Computed values

We ran r²SCAN on V2Nb2C3 (space group C2/m, #12) and found that its mean distance d_avg of the 5 nearest atoms from the V site is 2.089 angstrom.